compound, symmetry, system, theory, remark, (0/+1) thermodynamic transition level above the valence band edge [eV], (0/+1) thermodynamic transition level below the conduction band edge [eV]
α-quartz SiO2, P3221, "F on O's site next to Mg on Si's site, net spin 0 μB at charge +1 and 1 μB at charge 0", HSE06, it has rearranged away from the named sites, 1.23, 6.59